Calculated properties

We ran RPBE ΔSCF on r2SCAN+rVV10 geometries on a C atom (bonded to 3 H and Si) of intact adsorbed SiMe2(NMe2)2 on bare cubic TaN(100), distorted (coverage 0.65 per nm²) (remark: not checked against measurements; the thin slab distorts; the surface is metastable, as it has a lower form; partly dissociated, with a bond stretched by over 18%; the slab is probably too thin, so it may be 0.4 eV off; the hole is probably overscreened in this small cell) and found that its C 1s core-level shift (CLS) referenced to C with 3 H and one Si as neighbors in the free SiMe2(NMe2)2 molecule, with the adsorbate-free substrate's work function added is -1.08 eV.
When the reaction 2 Ni(CH2CHCH2)2(g) + SiH3CH3(g) → Ni2Si(s) + 7/2 CH3CHCH2(g) + 1/2 CH2CCH2(g) + CH3(g) is calculated with RPBE//rev-vdW-DF2 (remark: this method missed its lab check, putting depositions too far uphill), the reaction energy (electronic) is -1.97 eV, the free energy of reaction, ΔG_r, at 200 °C and a partial pressure of 1 bar for each gas is -3.55 eV, the free energy of reaction, ΔG_r, at 300 °C and a partial pressure of 1 bar for each gas is -3.89 eV and the free energy of reaction, ΔG_r, at 400 °C and a partial pressure of 1 bar for each gas is -4.24 eV.
We ran r²SCAN on a free-standing 3.08 nm thick (111) film of Rh (space group Fm-3m) (14 atomic layers) (remark: not checked against measurements; magnetic here, unlike the bulk, perhaps spuriously) and found that its energy ΔE above the bulk crystalline phase (T = 0 K) is 0.124 eV per atom and its energy relative to bulk, normalised to the nominal surface area (T = 0 K) is 2.22 J/m².
We ran RPBE on copper arsenide (Cu2As) (space group P4/nmm) and found that its length of lattice vector a is 3.8631 Å and its unit cell dimension c is 5.9968 Å. Experiment gives Cu2As (P4/nmm) a = 3.788, c = 5.942 Å (Cu2Sb type).
When an additional sodium atom in the amorphous AlN matrix (charge q = +1, average of all cells) is calculated with HSE06 on r2SCAN geometries (remark: not checked against measurements; a learned potential made the glass; a lower path may be missing), the effective migration barrier over 10 Å, measured from the lowest site is 3.13 eV.
When the reaction Mo(cht)(CO)3 → Mo(cht)(CO)2* + CO (Mo(cht)(CO)3 = tricarbonyl(cycloheptatriene)molybdenum) at a full inhibitor layer of butylphosphonic acid (bound by BuPO3H2 + OH* → PC4H10O3* + H2O; 3.4 per nm²), less one molecule per cell, on amorphous SiO2 with 4.1 OH per nm² (1.45 nm² cell, gas at 10 Pa) is calculated with transition-state theory on ωB97M-V//r2SCAN+rVV10 (remark: not checked against measurements; a spectator ligand has slipped on or left its metal; from a constrained structure, not a true saddle; one patch of a glass that a learned potential made; the slab has a lower form; with estimated vibrations), the log10(net TOF / s⁻¹) at 150 °C, without competing reactions is -16.2, the log10(net TOF / s⁻¹) at 250 °C, without competing reactions is -13.4 and the log10(net TOF / s⁻¹) at 350 °C, without competing reactions is -11.4.
When a full inhibitor layer of ethanethiol (bound by EtSH + OH* → C2H5S* + H2O) on amorphous Al2O3 with 7.2 OH/nm² (surface cell area 1.11 nm², 4.5 molecules nm⁻²) is calculated with r2SCAN+rVV10 (remark: one patch of a glass that a learned potential made; the full layer is unfavourable at 200 °C and 100 Pa; the slab has a lower form), the slab highest occupied molecular orbital (HOMO) energy, E − E_vac is -5.41 eV and the lowest unoccupied state of the slab, referenced to vacuum is -2.35 eV.
When InGaZnO4 in the R3m structure with 25% Sc occupancy of the Zn positions (dopant density 3.1×10²¹ cm⁻³) (non-SOC calculation, crystal with distinct Ga and Zn layers, ordered array of charge-neutral dopants, undoped lattice constants from r2SCAN) is calculated with HSE06 on r2SCAN geometries (remark: not checked against measurements), the ratio of free-electron concentration to dopant concentration is 1 and the calculated band gap E_g of the undoped host is 2.996 eV.